{"compound": "MgNi5", "space_group": "P-62m", "method": "MACE-MPA-0 (machine-learned potential)", "ΔEf [eV/atom]": -0.02}
{"compound": "La4Zn2In", "space_group": "R-3m", "method": "r2SCAN", "DOS near EF (about ±0.2 eV) [states/eV per atom]": 1.024, "Hill shear modulus [GPa]": 9.53, "isotropic Young's modulus in the Voigt–Reuss–Hill (VRH) scheme [GPa]": 26.37, "elastic constant C11 [GPa]": 57.16, "elastic constant C12 [GPa]": 40.48, "elastic constant C13 [GPa]": 16.07}
{"compound": "ordered Mo0.75W0.25O3", "space_group": "Cm", "system": "+2% isotropic strain within the (001) plane", "method": "evGW@r²SCAN", "calculated energy band gap [eV]": 4.11}
{"compound": "LaZn2In", "space_group": "Fm-3m", "method": "PET-OMat-S (machine-learned potential)", "Hill shear modulus [GPa]": 23.29, "isotropic Young's modulus in the Voigt–Reuss–Hill (VRH) scheme [GPa]": 61.37, "structural energy difference relative to the Cmcm form [meV atom⁻¹]": 39.72, "polycrystalline Poisson's ratio ν (Hill average)": 0.317, "speed of sound (longitudinal, polycrystalline) [km s⁻¹]": 3.518, "polycrystalline transverse sound velocity [km s⁻¹]": 1.819}